Computed values

an independent-particle absorption spectrum (r2SCAN+rVV10, shifted to HSE06's gap) gives IrSi3As3 (Cm) (gap: HSE06, wavelength: 589, thickness: 500) a calculated optical absorption edge minus bandgap of 0.52 eV, a polarization anisotropy of the absorption onset of 0.08 eV, an absorption coefficient at 589 nm of 2.88 per μm, a theoretical maximum solar cell efficiency for a film 500 nm thick of 14.9 %, a refractive index at a wavelength of 589 nm of 4.91 and a 589 nm birefringence of 1.337.
an independent-particle absorption spectrum (r2SCAN+rVV10, shifted to HSE06's gap) gives HgCd3Se4 (C2/m) (gap: HSE06, wavelength: 589, thickness: 500) a calculated optical absorption edge minus bandgap of 0.21 eV, a polarization anisotropy of the absorption onset of 0.18 eV, an absorption coefficient at 589 nm of 0.00 per μm, a theoretical maximum solar cell efficiency for a film 500 nm thick of 15.7 %, a refractive index at a wavelength of 589 nm of 3.22 and a 589 nm birefringence of 1.020.
an independent-particle absorption spectrum (r2SCAN+rVV10, shifted to HSE06's gap) predicts that Br$_{4}$Ga$_{2}$I$_{3}$K (P1) (gap: HSE06, wavelength: 589, thickness: 500) has a calculated optical absorption edge minus bandgap of 0.11 eV, a refractive index at a wavelength of 589 nm of 1.98 and a 589 nm birefringence of 0.078.
an independent-particle absorption spectrum (r2SCAN, shifted to HSE06's gap) predicts that Br$_{2}$NbO (P$\bar{1}$) (gap: HSE06, wavelength: 589, thickness: 500) has a calculated optical absorption edge minus bandgap of 0.31 eV, a refractive index at a wavelength of 589 nm of 2.59 and a 589 nm birefringence of 0.687.
an independent-particle absorption spectrum (r2SCAN, shifted to HSE06's gap) gives Cs$_{2}$GaNaP$_{2}$ (Ibam) (gap: HSE06, wavelength: 589, thickness: 500) a calculated optical absorption edge minus bandgap of 0.22 eV, a polarization anisotropy of the absorption onset of 0.33 eV, an absorption coefficient at 589 nm of 0.00 per μm, a theoretical maximum solar cell efficiency for a film 500 nm thick of 13.6 %, a refractive index at a wavelength of 589 nm of 2.84 and a 589 nm birefringence of 0.271.
an independent-particle absorption spectrum (r2SCAN+rVV10, shifted to HSE06's gap) predicts that ordered CsSnBr$_{0.5}$Cl$_{2.5}$ (P2$_{1}$/c) (gap: HSE06, wavelength: 589, thickness: 500) has a calculated optical absorption edge minus bandgap of 0.00 eV, a refractive index at a wavelength of 589 nm of 2.02 and a 589 nm birefringence of 0.282.